DFT results

1. low-temperature triclinic IrTe2, no spin: r2SCAN+rVV10 theoretical density 10.17 g/cm3, cohesive energy 4.51 eV/atom, density of states at the Fermi level 0.293 per eV per atom [experimental value: IrTe2 (P-3m1): density = 10.3 g/cm³ (X-ray density)]